Simulation summary

## orthorhombic Al₃IrRh₂ (Cmmm)
PET-OMAD-S (machine-learned potential) results
lowest optical phonon at the zone centre (negative if imaginary): 120.4 cm⁻¹

## trigonal ordered Cd₀.₅Zn₀.₅Te (P3m1), +3% biaxial strain in the (0001) plane
DFT-r2SCAN results
lowest optical phonon at the zone centre (negative if imaginary): 36.61 cm⁻¹

## Ga3AsSb2 (Imm2)
DFT (LDA) results
lowest optical phonon at the zone centre (negative if imaginary): 56.52 cm⁻¹

## rhombohedral AgLi₃Se₂ (R-3m)
PET-MAD-S 1.6 (machine-learned potential) results
lowest optical phonon at the zone centre (negative if imaginary): -66.54 cm⁻¹

## CuAlSSe (Cc)
PET-MAD-S 1.6+D3(BJ) (machine-learned potential) results
lowest optical phonon at the zone centre (negative if imaginary): 64.58 cm⁻¹

## rhombohedral ordered NaTa₀.₅Nb₀.₅O₃ (R3), +3% biaxial strain in the (0001) plane, other dimensions held
SevenNet-0+D3(BJ) (machine-learned potential) results
lowest optical phonon at the zone centre (negative if imaginary): 51.35 cm⁻¹

## Pb2GeS2Se (P3m1)
PET-OMAD-S (machine-learned potential) results
lowest optical phonon at the zone centre (negative if imaginary): 19.53 cm⁻¹

## SnSiO4 (Cmmm), +5.4% shear strain between [100] and [001]
CHGNet 0.3.0 (machine-learned potential) results
lowest optical phonon at the zone centre (negative if imaginary): 119.8 cm⁻¹

## tetragonal BiO₄Y (I4₁/amd)
DFT-PBE results
lowest optical phonon at the zone centre (negative if imaginary): 34.91 cm⁻¹

## orthorhombic titanium orthosilicate (TiSiO₄) (Cmmm), +1% biaxial strain in the (001) plane
rigid-ion Morse (force field) results
lowest optical phonon at the zone centre (negative if imaginary): 85.26 cm⁻¹

## cubic AgNaO (F-43m)
DFT-PBEsol results
remark: doubtful
lowest optical phonon at the zone centre (negative if imaginary): 122.5 cm⁻¹

## B20 cobalt monosilicide, +1% biaxial strain in the (001) plane, other dimensions held
GFN1-xTB (tight binding) results
lowest optical phonon at the zone centre (negative if imaginary): 158.2 cm⁻¹

## monoclinic Al₂AsIn₄P₃Sb₂ (Cm)
PET-OMAD-S (machine-learned potential) results
lowest optical phonon at the zone centre (negative if imaginary): 32.79 cm⁻¹

## hexagonal hafnium diboride, +1.5% uniaxial strain along [0001]
PET-OMat-S (machine-learned potential) results
lowest optical phonon at the zone centre (negative if imaginary): 426.6 cm⁻¹

## L10 PdZn (P4/mmm), -1.6% uniaxial strain along [001]
DFT-PBEsol results
lowest optical phonon at the zone centre (negative if imaginary): 184.2 cm⁻¹

## hexagonal ClH₂Lu (P6/mmm), on the lattice of YH2Cl
PET-OMAD-S (machine-learned potential) results
lowest optical phonon at the zone centre (negative if imaginary): 47.98 cm⁻¹

## trigonal ordered GaAs₀.₅Sb₀.₅ (P3m1), on the lattice of Al2AsSb
WC results
lowest optical phonon at the zone centre (negative if imaginary): 44.19 cm⁻¹

## IrPtSi2 (Pmm2)
PET-OMat-S (machine-learned potential) results
lowest optical phonon at the zone centre (negative if imaginary): 45.27 cm⁻¹

## PtPd2NiSi4 (Pm)
MACE-MPA-0 (machine-learned potential) results
lowest optical phonon at the zone centre (negative if imaginary): 69.82 cm⁻¹

## rhombohedral BaTiO3 (R3m), +1.5% biaxial strain in the (0001) plane
DFT-PBEsol results
lowest optical phonon at the zone centre (negative if imaginary): 154.3 cm⁻¹
mean electronic relative permittivity: 5.797
long-wavelength refractive index (mean over directions): 2.408
birefringence (extraordinary less ordinary index): -0.134
observed: unstrained BaTiO3 (P4mm): electronic permittivity = 5.8 (from n squared), size of the birefringence = 0.097 (single crystal, at 450 nm); unstrained BaTiO3 (perovskite): refractive index = 2.4 (optical)

## RbNaNiF4 (I4mm)
SevenNet-0 (machine-learned potential) results
lowest optical phonon at the zone centre (negative if imaginary): -46.74 cm⁻¹

## trigonal ordered In₀.₅Ga₀.₅Sb (P3m1), +4.5% shear strain between [11-20] and [1-100]
DFT (LDA) results
lowest optical phonon at the zone centre (negative if imaginary): 29.76 cm⁻¹

## TiNb2TaC4 (P2/m), +1.2% uniaxial strain along [010]
DFT-PBEsol results
lowest optical phonon at the zone centre (negative if imaginary): 130.2 cm⁻¹

## tetragonal stannic oxide (SnO₂) (P4₂/nmc)
DFT-PBE results
lowest optical phonon at the zone centre (negative if imaginary): 81.55 cm⁻¹